Relaxed structures from a DFT study of a Ga vacancy near the interface of pseudomorphic Al0.25Ga0.75N on GaN(0001)

They can include metastable forms and reference structures, such as a clean host or a free molecule. Learned potentials proposed many of the starting structures, and made any amorphous part.

A periodic cell (Al20Ga139N160, charge -1), relaxed in r2SCAN:
319
Lattice="12.7344 0 0 0 11.0283 0 0 0 25.7721" pbc="T T T"
N 3.13 1.817 0.67
N 6.303 1.818 0.707
N 9.526 1.8 0.72
N 1.548 4.557 0.716
N 4.725 4.568 0.722
N 7.901 4.569 0.706
N 11.104 4.564 0.707
N 3.136 7.326 0.724
N 6.317 7.327 0.667
N 9.509 7.314 0.702
N 12.695 7.307 0.672
N 1.551 10.081 0.71
N 4.719 10.088 0.722
N 7.903 10.076 0.701
N 12.682 1.807 0.75
N 11.1 10.101 0.77
Ga 7.897 0.892 1.314
Ga 9.511 3.662 1.325
Ga 4.729 6.407 1.349
Ga 7.904 6.41 1.333
Ga 12.711 9.142 1.331
Ga 6.307 9.16 1.341
Ga 9.492 9.152 1.326
Ga 1.538 0.899 1.431
Ga 4.696 0.905 1.364
Ga 3.125 3.634 1.367
Ga 6.313 3.65 1.354
Ga 12.693 3.632 1.443
Ga 1.545 6.383 1.367
Ga 11.108 6.393 1.355
Ga 3.125 9.166 1.375
Ga 11.139 0.919 1.513
N 1.597 0.826 3.298
N 4.696 0.901 3.318
N 7.809 0.877 3.254
N 3.126 3.634 3.325
N 6.302 3.649 3.307
N 9.474 3.687 3.27
N 12.669 3.725 3.308
N 1.567 6.383 3.321
N 4.731 6.393 3.305
N 7.88 6.4 3.287
N 11.073 6.411 3.307
N 3.137 9.131 3.324
N 9.427 9.095 3.261
N 12.711 9.107 3.276
N 6.294 9.158 3.294
N 10.926 0.794 3.485
Ga 9.352 1.856 3.814
Ga 11.065 9.924 3.81
Ga 6.26 1.813 3.928
Ga 11.129 4.532 3.921
Ga 4.701 4.556 3.937
Ga 7.888 4.577 3.921
Ga 3.135 7.31 3.937
Ga 6.305 7.327 3.929
Ga 9.48 7.288 3.921
Ga 12.701 7.28 3.922
Ga 1.534 10.118 3.923
Ga 4.701 10.091 3.925
Ga 7.889 10.08 3.899
Ga 3.037 1.784 3.953
Ga 1.487 4.502 3.95
Ga 11.084 0.884 5.541
N 9.426 1.857 5.784
N 11.105 9.994 5.783
N 3.049 1.798 5.947
N 6.292 1.819 5.893
N 1.497 4.495 5.946
N 4.716 4.566 5.905
N 7.906 4.587 5.883
N 11.109 4.555 5.905
N 3.139 7.311 5.906
N 6.327 7.337 5.892
N 9.51 7.319 5.885
N 12.709 7.305 5.889
N 1.547 10.094 5.909
N 4.73 10.09 5.895
N 7.918 10.091 5.861
Ga 4.701 0.901 6.524
Ga 7.916 0.903 6.474
Ga 3.126 3.64 6.549
Ga 6.324 3.66 6.514
Ga 9.508 3.66 6.476
Ga 1.551 6.374 6.526
Ga 4.741 6.41 6.524
Ga 7.922 6.42 6.517
Ga 11.111 6.407 6.507
Ga 3.144 9.162 6.519
Ga 6.331 9.18 6.507
Ga 9.519 9.177 6.473
Ga 12.703 9.155 6.477
Ga 1.498 0.841 6.667
Ga 12.626 3.631 6.665
N 12.281 1.575 6.823
N 11.468 1.107 8.237
N 8.038 0.941 8.436
N 9.58 3.724 8.444
N 0.056 9.197 8.447
N 9.604 9.247 8.438
N 4.834 0.927 8.487
N 3.209 3.686 8.515
N 6.392 3.688 8.479
N 4.796 6.44 8.487
N 1.617 6.458 8.49
N 7.981 6.459 8.478
N 11.156 6.46 8.474
N 3.218 9.196 8.488
N 6.4 9.206 8.471
N 1.696 0.919 8.598
N 0.048 3.76 8.599
Ga 9.661 1.887 8.96
Ga 11.237 10.179 8.963
Ga 6.431 1.849 9.095
Ga 4.803 4.606 9.12
Ga 7.982 4.616 9.099
Ga 11.156 4.642 9.14
Ga 0.018 7.368 9.103
Ga 3.21 7.364 9.116
Ga 6.387 7.369 9.106
Ga 9.578 7.394 9.09
Ga 1.638 10.102 9.146
Ga 4.809 10.12 9.112
Ga 7.998 10.135 9.08
Ga 0.169 1.932 9.221
Ga 3.272 1.855 9.155
Ga 1.648 4.649 9.159
N 9.63 1.849 10.96
N 7.991 10.131 11.041
N 11.19 10.172 10.967
N 0.062 1.87 11.137
N 3.241 1.86 11.107
N 6.42 1.851 11.057
N 1.638 4.628 11.113
N 4.809 4.612 11.081
N 7.997 4.613 11.06
N 11.166 4.626 11.091
N 0.024 7.376 11.063
N 3.215 7.366 11.079
N 6.396 7.369 11.064
N 9.58 7.383 11.052
N 1.627 10.119 11.097
N 4.812 10.126 11.075
Ga 9.598 9.231 11.646
Ga 1.654 0.929 11.736
Ga 4.831 0.933 11.717
Ga 8.025 0.943 11.659
Ga 11.186 0.945 11.694
Ga 0.035 3.721 11.724
Ga 3.224 3.696 11.735
Ga 6.404 3.691 11.691
Ga 9.584 3.679 11.681
Ga 4.808 6.45 11.711
Ga 1.618 6.467 11.723
Ga 7.991 6.455 11.696
Ga 11.165 6.465 11.709
Ga 0.018 9.218 11.686
Ga 3.223 9.201 11.71
Ga 6.406 9.206 11.699
N 8.028 0.954 13.633
N 9.573 3.643 13.648
N 6.392 3.687 13.641
N 9.583 9.211 13.607
N 1.654 0.947 13.689
N 4.779 0.947 13.677
N 11.136 0.951 13.654
N 0.022 3.697 13.665
N 3.208 3.655 13.691
N 1.58 6.472 13.682
N 4.83 6.463 13.673
N 7.953 6.464 13.659
N 11.191 6.468 13.668
N 0.013 9.172 13.653
N 3.21 9.202 13.656
N 6.397 9.168 13.662
Al 3.215 1.849 14.284
Ga 6.404 1.849 14.278
Al 9.576 1.849 14.267
Ga 0.024 1.852 14.286
Ga 1.615 4.613 14.299
Ga 4.803 4.607 14.292
Ga 7.984 4.605 14.276
Ga 11.156 4.609 14.284
Al 0.015 7.37 14.273
Ga 3.207 7.364 14.294
Al 6.392 7.364 14.269
Ga 9.57 7.375 14.273
Ga 1.611 10.116 14.288
Ga 4.804 10.119 14.29
Ga 7.99 10.126 14.264
Ga 11.162 10.125 14.282
N 3.198 1.842 16.175
N 9.563 1.843 16.159
N 0.009 1.878 16.241
N 6.385 1.878 16.236
N 4.82 4.582 16.246
N 7.941 4.583 16.234
N 11.179 4.585 16.239
N 0.007 7.361 16.166
N 3.195 7.392 16.248
N 6.379 7.358 16.163
N 9.559 7.399 16.232
N 1.631 10.094 16.243
N 4.757 10.095 16.245
N 8.004 10.099 16.225
N 11.12 10.098 16.236
N 1.571 4.584 16.251
Ga 7.978 0.926 16.848
Al 0.006 3.681 16.845
Al 6.38 3.679 16.844
Ga 9.559 3.673 16.849
Ga 7.963 6.442 16.845
Ga 11.154 6.444 16.848
Al 3.192 9.194 16.848
Ga 6.381 9.189 16.846
Al 9.558 9.197 16.842
Ga 1.607 0.926 16.851
Ga 4.784 0.927 16.851
Ga 11.145 0.928 16.85
Ga 3.194 3.674 16.854
Ga 1.592 6.444 16.854
Ga 4.793 6.442 16.851
Ga 0.006 9.189 16.853
N 6.365 3.672 18.733
N 12.728 3.673 18.733
N 3.178 9.189 18.736
N 9.546 9.189 18.732
N 1.619 0.934 18.804
N 4.741 0.936 18.804
N 7.99 0.934 18.802
N 11.104 0.935 18.802
N 3.179 3.635 18.806
N 9.547 3.633 18.802
N 7.923 6.449 18.801
N 11.17 6.45 18.803
N 1.553 6.451 18.806
N 4.805 6.45 18.804
N 6.367 9.15 18.802
N 12.728 9.15 18.805
Al 3.177 1.834 19.414
Ga 6.364 1.84 19.418
Al 9.546 1.833 19.416
Ga 12.728 1.841 19.418
Ga 1.579 4.588 19.417
Ga 4.777 4.588 19.415
Ga 7.95 4.587 19.416
Ga 11.143 4.587 19.417
Al 6.362 7.349 19.411
Ga 3.178 7.356 19.416
Ga 9.546 7.358 19.416
Al 12.727 7.35 19.416
Ga 1.591 10.103 19.421
Ga 4.765 10.102 19.414
Ga 7.962 10.103 19.42
Ga 11.131 10.104 19.42
N 3.163 1.826 21.297
N 9.535 1.825 21.301
N 6.348 7.341 21.296
N 12.716 7.344 21.3
N 6.35 1.864 21.37
N 12.714 1.863 21.368
N 1.538 4.563 21.367
N 4.789 4.565 21.365
N 7.909 4.563 21.369
N 11.157 4.562 21.369
N 3.165 7.379 21.367
N 9.533 7.382 21.369
N 1.603 10.079 21.373
N 4.722 10.078 21.365
N 7.975 10.081 21.375
N 11.091 10.081 21.371
Ga 1.575 0.913 21.99
Ga 4.745 0.91 21.981
Ga 7.95 0.915 21.991
Ga 11.118 0.912 21.995
Ga 3.162 3.655 21.982
Al 6.345 3.665 21.979
Ga 9.533 3.652 21.99
Al 12.715 3.659 21.988
Ga 1.565 6.423 21.984
Ga 4.761 6.425 21.982
Ga 7.932 6.426 21.977
Ga 11.132 6.423 21.98
Al 3.161 9.178 21.983
Ga 6.344 9.171 21.979
Al 9.536 9.181 21.99
Ga 12.711 9.172 21.994
N 1.587 0.923 23.935
N 4.701 0.919 23.928
N 7.965 0.926 23.944
N 11.076 0.92 23.942
N 3.15 3.615 23.927
N 9.519 3.608 23.941
N 12.704 3.647 23.871
N 6.329 3.659 23.864
N 1.525 6.431 23.93
N 4.774 6.433 23.931
N 7.89 6.435 23.925
N 11.148 6.43 23.925
N 6.329 9.131 23.928
N 12.696 9.132 23.945
N 3.15 9.169 23.867
N 9.527 9.175 23.88
Ga 6.323 1.826 24.538
Ga 4.738 4.571 24.547
Ga 7.919 4.571 24.535
Ga 11.123 4.568 24.549
Al 6.33 7.332 24.546
Ga 9.523 7.33 24.534
Ga 4.73 10.09 24.548
Ga 7.925 10.085 24.532
Al 3.141 1.819 24.561
Al 9.53 1.812 24.585
Ga 12.696 1.82 24.587
Ga 1.552 4.566 24.556
Ga 3.145 7.337 24.551
Al 12.703 7.326 24.554
Ga 1.564 10.092 24.552
Ga 11.11 10.103 24.582

A periodic cell (Al20Ga139N160, charge -1), relaxed in r2SCAN:
319
Lattice="12.7344 0 0 0 11.0283 0 0 0 25.7721" pbc="T T T"
N 3.185 1.845 0.656
N 6.365 1.842 0.713
N 9.545 1.846 0.653
N 12.733 1.84 0.707
N 1.595 4.593 0.699
N 4.777 4.598 0.714
N 7.953 4.598 0.713
N 11.135 4.593 0.698
N 12.732 7.347 0.669
N 3.18 7.356 0.715
N 6.365 7.357 0.67
N 9.549 7.356 0.714
N 1.586 10.105 0.702
N 4.768 10.112 0.717
N 7.96 10.112 0.716
N 11.142 10.104 0.701
Ga 4.761 0.929 1.347
Ga 7.971 0.929 1.346
Ga 3.179 3.669 1.341
Ga 9.551 3.669 1.341
Ga 1.582 6.427 1.348
Ga 4.777 6.439 1.343
Ga 7.953 6.439 1.343
Ga 11.146 6.426 1.349
Ga 6.365 9.191 1.345
Ga 12.731 9.184 1.343
Ga 1.587 0.929 1.365
Ga 11.141 0.928 1.362
Ga 6.365 3.678 1.355
Ga 12.731 3.668 1.372
Ga 3.171 9.196 1.36
Ga 9.556 9.195 1.361
N 1.759 0.831 3.243
N 10.974 0.835 3.236
N 12.732 3.847 3.24
N 4.792 0.927 3.3
N 7.944 0.927 3.299
N 3.192 3.679 3.296
N 6.366 3.682 3.305
N 9.538 3.68 3.295
N 1.599 6.443 3.3
N 4.781 6.435 3.298
N 7.949 6.434 3.297
N 11.127 6.441 3.3
N 3.185 9.18 3.308
N 6.364 9.192 3.299
N 9.536 9.175 3.308
N 12.729 9.179 3.297
Ga 3.166 1.847 3.947
Ga 6.367 1.848 3.942
Ga 9.57 1.85 3.945
Ga 1.582 4.57 3.937
Ga 4.772 4.597 3.936
Ga 7.959 4.597 3.936
Ga 11.147 4.573 3.936
Ga 3.184 7.347 3.94
Ga 9.543 7.349 3.939
Ga 12.729 7.343 3.934
Ga 6.366 7.356 3.938
Ga 1.57 10.122 3.943
Ga 4.767 10.117 3.932
Ga 7.961 10.118 3.932
Ga 11.151 10.126 3.937
N 3.193 1.839 5.899
N 6.367 1.84 5.897
N 9.543 1.84 5.898
N 1.598 4.598 5.893
N 4.776 4.595 5.894
N 7.957 4.595 5.894
N 11.136 4.597 5.893
N 3.187 7.349 5.896
N 9.545 7.349 5.896
N 12.733 7.349 5.893
N 6.366 7.353 5.894
N 1.593 10.097 5.897
N 4.775 10.11 5.891
N 7.956 10.111 5.891
N 11.138 10.099 5.893
N 0.003 1.828 6.078
Ga 1.582 0.921 6.504
Ga 4.774 0.92 6.526
Ga 7.961 0.921 6.525
Ga 11.154 0.922 6.499
Ga 0 3.658 6.493
Ga 3.179 3.673 6.527
Ga 6.367 3.677 6.528
Ga 9.555 3.674 6.526
Ga 1.59 6.429 6.522
Ga 4.774 6.431 6.527
Ga 7.958 6.431 6.527
Ga 11.141 6.428 6.522
Ga 3.182 9.189 6.524
Ga 6.366 9.193 6.523
Ga 9.55 9.19 6.523
Ga 12.732 9.191 6.524
N 1.61 0.906 8.496
N 4.779 0.917 8.485
N 7.955 0.917 8.485
N 11.125 0.907 8.493
N -0.001 3.691 8.492
N 3.185 3.675 8.487
N 6.367 3.675 8.489
N 9.548 3.676 8.486
N 1.593 6.434 8.483
N 4.776 6.43 8.485
N 7.956 6.431 8.485
N 11.139 6.434 8.483
N -0.001 9.188 8.485
N 3.187 9.185 8.486
N 6.366 9.189 8.482
N 9.546 9.186 8.486
Ga 0 1.834 9.073
Ga 3.185 1.834 9.114
Ga 6.367 1.835 9.117
Ga 9.55 1.834 9.113
Ga 1.59 4.595 9.113
Ga 4.773 4.593 9.117
Ga 7.96 4.593 9.117
Ga 11.143 4.595 9.113
Ga 3.183 7.349 9.115
Ga 9.55 7.349 9.115
Ga -0.001 7.35 9.111
Ga 6.367 7.351 9.114
Ga 1.592 10.107 9.115
Ga 4.776 10.109 9.115
Ga 7.957 10.109 9.115
Ga 11.141 10.108 9.114
N 0 1.833 11.059
N 3.186 1.838 11.074
N 6.367 1.834 11.077
N 9.548 1.838 11.073
N 1.596 4.596 11.077
N 4.774 4.596 11.077
N 7.96 4.596 11.077
N 11.137 4.596 11.077
N -0.001 7.349 11.07
N 3.184 7.348 11.076
N 9.549 7.348 11.076
N 6.367 7.351 11.071
N 1.589 10.105 11.078
N 4.777 10.109 11.076
N 7.955 10.109 11.075
N 11.144 10.105 11.077
Ga 1.589 0.92 11.699
Ga 4.773 0.918 11.71
Ga 7.96 0.919 11.71
Ga 11.144 0.92 11.699
Ga -0.001 3.67 11.688
Ga 3.183 3.673 11.709
Ga 6.367 3.675 11.699
Ga 9.55 3.673 11.709
Ga 1.589 6.432 11.709
Ga 4.776 6.433 11.71
Ga 7.957 6.433 11.71
Ga 11.143 6.432 11.708
Ga -0.001 9.185 11.708
Ga 3.183 9.188 11.699
Ga 6.367 9.188 11.71
Ga 9.55 9.189 11.698
N -0.001 3.674 13.643
N 6.366 3.675 13.649
N 3.183 9.189 13.649
N 9.549 9.189 13.649
N 1.622 0.936 13.667
N 4.744 0.935 13.673
N 7.989 0.935 13.673
N 11.111 0.936 13.667
N 3.183 3.639 13.673
N 9.549 3.639 13.672
N 7.927 6.45 13.672
N 1.56 6.45 13.672
N 4.806 6.45 13.672
N 11.172 6.45 13.672
N -0.001 9.153 13.672
N 6.366 9.153 13.672
Ga -0.001 1.837 14.28
Al 3.182 1.836 14.27
Ga 6.366 1.837 14.286
Al 9.551 1.836 14.27
Ga 1.589 4.593 14.282
Ga 4.774 4.594 14.286
Ga 7.958 4.594 14.286
Ga 11.143 4.593 14.282
Al -0.001 7.351 14.272
Ga 3.182 7.351 14.285
Al 6.366 7.351 14.274
Ga 9.55 7.351 14.285
Ga 1.591 10.109 14.282
Ga 4.774 10.108 14.286
Ga 7.958 10.108 14.286
Ga 11.141 10.109 14.282
N 3.183 1.837 16.166
N 9.55 1.837 16.166
N -0.001 1.873 16.24
N 6.366 1.873 16.243
N 1.559 4.576 16.241
N 4.805 4.577 16.243
N 7.926 4.577 16.243
N 11.172 4.576 16.241
N -0.001 7.351 16.167
N 3.183 7.387 16.243
N 6.366 7.352 16.168
N 9.549 7.387 16.243
N 1.622 10.091 16.241
N 4.743 10.09 16.243
N 7.988 10.091 16.243
N 11.11 10.091 16.241
Ga 1.596 0.922 16.845
Ga 4.768 0.922 16.846
Ga 7.964 0.922 16.846
Ga 11.136 0.922 16.844
Ga 3.182 3.668 16.845
Al 6.366 3.676 16.843
Ga 9.55 3.668 16.845
Al 12.733 3.675 16.84
Ga 1.584 6.436 16.845
Ga 4.78 6.436 16.847
Ga 7.952 6.436 16.847
Ga 11.147 6.436 16.845
Al 3.182 9.19 16.842
Ga 6.366 9.182 16.848
Al 9.55 9.19 16.842
Ga 12.733 9.183 16.845
N 6.365 3.676 18.733
N 12.733 3.676 18.731
N 3.182 9.19 18.733
N 9.549 9.19 18.732
N 1.623 0.938 18.8
N 4.741 0.938 18.802
N 7.99 0.938 18.802
N 11.108 0.938 18.8
N 3.182 3.638 18.801
N 9.549 3.638 18.801
N 1.557 6.452 18.801
N 4.807 6.452 18.803
N 7.924 6.452 18.803
N 11.174 6.452 18.801
N 6.365 9.152 18.803
N 12.733 9.152 18.801
Al 3.182 1.838 19.407
Ga 6.366 1.845 19.41
Al 9.549 1.838 19.407
Ga 12.733 1.844 19.407
Ga 1.584 4.591 19.408
Ga 4.78 4.592 19.41
Ga 7.951 4.592 19.41
Ga 11.147 4.592 19.408
Ga 3.182 7.359 19.41
Al 6.366 7.352 19.41
Ga 9.549 7.359 19.41
Al 12.733 7.352 19.406
Ga 1.596 10.106 19.409
Ga 4.768 10.105 19.41
Ga 7.963 10.106 19.41
Ga 11.135 10.105 19.409
N 3.183 1.838 21.293
N 9.549 1.838 21.292
N 6.365 7.353 21.297
N 12.733 7.352 21.292
N 6.365 1.877 21.364
N 12.733 1.876 21.361
N 1.557 4.576 21.362
N 4.807 4.577 21.364
N 7.923 4.577 21.364
N 11.174 4.577 21.362
N 3.182 7.391 21.365
N 9.549 7.39 21.364
N 1.623 10.09 21.363
N 4.741 10.09 21.365
N 7.99 10.09 21.365
N 11.107 10.089 21.363
Ga 1.596 0.923 21.972
Ga 4.767 0.923 21.974
Ga 7.964 0.923 21.974
Ga 11.134 0.923 21.972
Ga 3.182 3.669 21.971
Al 6.365 3.677 21.975
Ga 9.548 3.669 21.971
Al 12.732 3.676 21.972
Ga 1.583 6.437 21.974
Ga 4.78 6.438 21.976
Ga 7.951 6.438 21.976
Ga 11.148 6.438 21.974
Al 3.182 9.191 21.975
Ga 6.365 9.184 21.977
Al 9.549 9.19 21.974
Ga 12.732 9.181 21.973
N 1.625 0.939 23.921
N 4.739 0.939 23.925
N 7.991 0.939 23.925
N 11.106 0.939 23.921
N 3.184 3.637 23.92
N 9.546 3.637 23.919
N 6.365 3.677 23.864
N 12.732 3.676 23.858
N 1.555 6.454 23.924
N 4.808 6.455 23.929
N 7.922 6.455 23.928
N 11.175 6.455 23.924
N 12.732 9.147 23.921
N 3.182 9.191 23.863
N 6.365 9.152 23.93
N 9.547 9.19 23.863
Al 3.181 1.84 24.541
Ga 6.365 1.843 24.538
Al 9.55 1.84 24.54
Ga 12.733 1.842 24.537
Ga 1.586 4.592 24.533
Ga 4.776 4.593 24.537
Ga 7.954 4.593 24.537
Ga 11.144 4.592 24.532
Ga 3.179 7.358 24.54
Al 6.365 7.354 24.546
Ga 9.55 7.358 24.539
Al 12.732 7.351 24.547
Ga 1.591 10.108 24.535
Ga 4.767 10.109 24.54
Ga 7.963 10.109 24.54
Ga 11.138 10.107 24.535

A periodic cell (Al20Ga139N160, charge +1), relaxed in r2SCAN:
319
Lattice="12.7344 0 0 0 11.0283 0 0 0 25.7721" pbc="T T T"
N 3.158 1.837 0.68
N 6.349 1.837 0.71
N 9.531 1.826 0.675
N 1.573 4.581 0.728
N 4.77 4.591 0.713
N 7.954 4.584 0.714
N 11.145 4.581 0.725
N 6.36 7.345 0.666
N 9.542 7.342 0.711
N 3.173 7.351 0.716
N 12.724 7.351 0.675
N 1.578 10.115 0.725
N 4.759 10.106 0.715
N 7.943 10.099 0.706
N 11.119 10.099 0.724
N 12.689 1.815 0.768
Ga 4.749 0.922 1.335
Ga 7.935 0.909 1.323
Ga 3.175 3.669 1.337
Ga 6.359 3.672 1.339
Ga 9.55 3.665 1.329
Ga 1.576 6.429 1.338
Ga 4.771 6.433 1.33
Ga 7.946 6.426 1.329
Ga 11.142 6.425 1.334
Ga 3.167 9.19 1.347
Ga 6.349 9.177 1.327
Ga 9.525 9.173 1.335
Ga 12.727 9.184 1.331
Ga 1.566 0.929 1.397
Ga 11.094 0.899 1.365
Ga 12.726 3.647 1.411
N 1.662 0.897 3.316
N 4.788 0.928 3.296
N 7.958 0.908 3.281
N 9.581 3.618 3.292
N 0.015 3.747 3.329
N 3.197 3.69 3.3
N 6.378 3.676 3.296
N 4.78 6.434 3.291
N 7.964 6.415 3.292
N 11.134 6.439 3.295
N 1.585 6.463 3.299
N 3.177 9.188 3.304
N 6.355 9.178 3.288
N 9.531 9.189 3.29
N 12.695 9.238 3.295
Ga 9.632 1.739 3.838
Ga 11.093 10.216 3.84
Ga 6.378 1.843 3.912
Ga 3.182 1.853 3.915
Ga 1.599 4.603 3.913
Ga 4.787 4.6 3.921
Ga 7.98 4.567 3.916
Ga 11.156 4.582 3.911
Ga 6.37 7.342 3.922
Ga 3.188 7.356 3.915
Ga 9.549 7.351 3.912
Ga 12.717 7.375 3.916
Ga 1.58 10.132 3.91
Ga 4.767 10.116 3.914
Ga 7.938 10.102 3.908
N 12.688 1.822 4.435
N 0.111 1.912 5.625
N 9.58 1.838 5.83
N 11.151 10.131 5.832
N 3.215 1.861 5.887
N 6.385 1.852 5.874
N 1.624 4.62 5.886
N 4.792 4.603 5.883
N 7.977 4.593 5.876
N 11.142 4.608 5.882
N 0.002 7.367 5.88
N 3.2 7.359 5.88
N 6.377 7.354 5.881
N 9.553 7.357 5.874
N 1.597 10.107 5.882
N 4.783 10.119 5.88
N 7.961 10.115 5.871
Ga 4.816 0.923 6.517
Ga 7.952 0.92 6.498
Ga 3.211 3.696 6.531
Ga 6.381 3.687 6.519
Ga 9.557 3.679 6.507
Ga 4.79 6.437 6.52
Ga 7.963 6.432 6.514
Ga 1.611 6.473 6.518
Ga 11.138 6.462 6.517
Ga 0.002 9.198 6.507
Ga 3.21 9.181 6.518
Ga 6.371 9.19 6.515
Ga 9.537 9.182 6.498
Ga 1.768 0.842 6.55
Ga 10.975 0.822 6.581
Ga 0.02 3.871 6.551
N 1.596 0.931 8.454
N 4.786 0.925 8.47
N 7.976 0.927 8.455
N 11.159 0.929 8.464
N 0.01 3.678 8.456
N 3.195 3.686 8.479
N 6.377 3.682 8.474
N 9.559 3.676 8.461
N 1.597 6.442 8.471
N 4.783 6.441 8.474
N 7.968 6.438 8.468
N 11.149 6.438 8.468
N 0.002 9.199 8.461
N 3.189 9.199 8.473
N 6.376 9.197 8.469
N 9.563 9.201 8.457
Ga 0.016 1.848 9.115
Ga 6.379 1.845 9.114
Ga 3.207 1.854 9.12
Ga 9.544 1.856 9.125
Ga 1.616 4.611 9.123
Ga 4.79 4.607 9.12
Ga 7.966 4.604 9.113
Ga 11.135 4.605 9.117
Ga 0.006 7.357 9.113
Ga 3.194 7.358 9.119
Ga 6.376 7.359 9.113
Ga 9.554 7.357 9.112
Ga 1.595 10.103 9.118
Ga 4.787 10.115 9.117
Ga 7.965 10.116 9.108
Ga 11.153 10.097 9.127
N 0.006 1.841 11.053
N 3.188 1.842 11.06
N 6.375 1.839 11.063
N 9.559 1.842 11.061
N 1.597 4.601 11.066
N 4.779 4.601 11.069
N 7.969 4.6 11.064
N 11.147 4.6 11.061
N 0.004 7.359 11.059
N 3.188 7.355 11.068
N 6.373 7.357 11.061
N 9.556 7.356 11.062
N 1.592 10.118 11.062
N 4.783 10.115 11.066
N 7.963 10.116 11.06
N 11.15 10.118 11.066
Ga 1.599 0.924 11.715
Ga 4.781 0.923 11.713
Ga 7.964 0.922 11.714
Ga 11.147 0.925 11.716
Ga 0.005 3.682 11.704
Ga 3.19 3.68 11.715
Ga 6.374 3.68 11.702
Ga 9.555 3.681 11.716
Ga 1.594 6.441 11.714
Ga 4.783 6.44 11.714
Ga 7.962 6.439 11.712
Ga 11.148 6.441 11.711
Ga 0.005 9.192 11.716
Ga 3.19 9.195 11.702
Ga 6.373 9.192 11.711
Ga 9.552 9.194 11.703
N 0.001 3.678 13.642
N 6.37 3.679 13.644
N 3.184 9.194 13.643
N 9.553 9.193 13.643
N 1.623 0.94 13.665
N 4.746 0.94 13.666
N 7.993 0.94 13.667
N 11.115 0.94 13.665
N 3.185 3.643 13.667
N 9.553 3.643 13.667
N 1.562 6.454 13.667
N 4.808 6.455 13.668
N 7.93 6.454 13.666
N 11.175 6.453 13.665
N 0.001 9.158 13.667
N 6.369 9.158 13.666
Ga 0.002 1.841 14.294
Al 3.185 1.841 14.278
Ga 6.369 1.841 14.292
Al 9.552 1.841 14.279
Ga 1.593 4.598 14.292
Ga 4.778 4.598 14.291
Ga 7.96 4.598 14.292
Ga 11.144 4.598 14.292
Al 0.001 7.354 14.278
Ga 3.185 7.356 14.291
Al 6.369 7.355 14.277
Ga 9.552 7.355 14.291
Ga 1.594 10.112 14.293
Ga 4.777 10.112 14.291
Ga 7.96 10.111 14.292
Ga 11.143 10.111 14.293
N 3.181 1.839 16.168
N 9.55 1.839 16.168
N 6.366 1.874 16.243
N 12.733 1.875 16.244
N 1.559 4.578 16.243
N 4.804 4.578 16.243
N 7.927 4.578 16.243
N 11.172 4.578 16.243
N 3.181 7.389 16.243
N 6.366 7.353 16.168
N 9.55 7.389 16.243
N 12.733 7.353 16.168
N 1.621 10.093 16.243
N 4.742 10.092 16.243
N 7.989 10.092 16.243
N 11.11 10.092 16.243
Al 6.365 3.677 16.848
Al 12.732 3.677 16.85
Al 3.181 9.191 16.849
Al 9.549 9.191 16.849
Ga 1.596 0.923 16.854
Ga 4.767 0.923 16.853
Ga 7.963 0.923 16.853
Ga 11.134 0.923 16.855
Ga 3.181 3.669 16.854
Ga 9.549 3.67 16.854
Ga 1.583 6.437 16.854
Ga 4.779 6.438 16.852
Ga 7.951 6.438 16.852
Ga 11.147 6.438 16.854
Ga 6.365 9.184 16.852
Ga 12.732 9.184 16.854
N 6.362 3.675 18.738
N 12.729 3.675 18.739
N 3.177 9.19 18.739
N 9.546 9.189 18.738
N 1.619 0.937 18.808
N 4.736 0.938 18.807
N 7.987 0.937 18.808
N 11.105 0.937 18.808
N 3.178 3.637 18.808
N 9.547 3.637 18.808
N 1.553 6.45 18.808
N 4.803 6.451 18.807
N 7.921 6.451 18.807
N 11.171 6.45 18.809
N 6.362 9.151 18.807
N 12.729 9.151 18.809
Al 3.177 1.837 19.415
Ga 6.361 1.843 19.414
Al 9.546 1.837 19.414
Ga 12.729 1.844 19.416
Ga 1.58 4.59 19.418
Ga 4.775 4.591 19.414
Ga 7.949 4.59 19.414
Ga 11.144 4.59 19.417
Ga 3.178 7.358 19.415
Al 6.362 7.351 19.411
Ga 9.546 7.357 19.415
Al 12.73 7.351 19.415
Ga 1.592 10.106 19.417
Ga 4.763 10.105 19.414
Ga 7.959 10.104 19.413
Ga 11.132 10.105 19.416
N 3.172 1.835 21.305
N 9.543 1.835 21.304
N 6.359 7.349 21.3
N 12.727 7.35 21.305
N 6.357 1.873 21.372
N 12.725 1.873 21.374
N 1.549 4.572 21.375
N 4.799 4.573 21.372
N 7.92 4.572 21.371
N 11.17 4.572 21.375
N 3.174 7.388 21.373
N 9.544 7.386 21.372
N 1.615 10.09 21.375
N 4.732 10.088 21.372
N 7.984 10.087 21.371
N 11.102 10.088 21.374
Ga 1.586 0.922 21.984
Ga 4.757 0.92 21.976
Ga 7.956 0.92 21.973
Ga 11.129 0.92 21.977
Ga 3.174 3.666 21.979
Al 6.358 3.673 21.974
Ga 9.544 3.666 21.977
Al 12.727 3.669 21.985
Ga 1.577 6.432 21.979
Ga 4.773 6.434 21.974
Ga 7.944 6.433 21.972
Ga 11.143 6.432 21.977
Al 3.173 9.188 21.978
Ga 6.356 9.179 21.972
Al 9.543 9.186 21.975
Ga 12.727 9.18 21.979
N 1.606 0.94 23.945
N 4.723 0.936 23.934
N 7.981 0.935 23.932
N 11.096 0.933 23.938
N 3.172 3.632 23.937
N 9.544 3.629 23.938
N 6.357 3.673 23.868
N 12.725 3.661 23.882
N 1.546 6.446 23.938
N 4.799 6.45 23.931
N 7.915 6.447 23.93
N 11.17 6.445 23.936
N 6.353 9.145 23.929
N 12.723 9.148 23.94
N 3.168 9.188 23.872
N 9.54 9.184 23.87
Ga 6.351 1.839 24.527
Al 9.539 1.83 24.537
Ga 1.575 4.585 24.546
Ga 4.768 4.589 24.53
Ga 7.947 4.587 24.529
Ga 11.143 4.584 24.543
Al 6.357 7.347 24.537
Ga 9.542 7.347 24.528
Al 12.725 7.348 24.545
Ga 3.172 7.353 24.533
Ga 1.584 10.109 24.544
Ga 4.758 10.104 24.532
Ga 7.948 10.101 24.524
Ga 11.126 10.104 24.528
Al 3.165 1.835 24.553
Ga 12.714 1.833 24.561
